Calculations on a lithium-for-zirconium substitution (Li_Zr) in scheelite zirconium germanate (1/8 substitution) with r²SCAN+D3(BJ)-ATM yield a M_tot per cell of 3 μ_B and a largest local magnetic moment (spin contribution) of 0.352 μ_B.
With r2SCAN, we obtain for a (1 1 0)-oriented surface of HfVAu₄ (No. 123) (thickness t = 7.4 Å) (remark: doubtful) a work function Φ of 4.49 eV.
With r2SCAN, we obtain for a neutral vacant zinc site (Va_Zn) (next to 10 Ag) in LaAg₉Zn₃ (No. 2) (26-atom simulation cell, with respect to the elemental phases) an energy of formation of 0.92 eV.
With r²SCAN+rVV10, we obtain for a zinc-for-iron substitution (Zn_Fe) in Sr₃Fe₃Si₂SbO₁₄ (No. 150) (1/6 substitution) (remark: not the ground state) a ΔE_sub of 1.19 eV.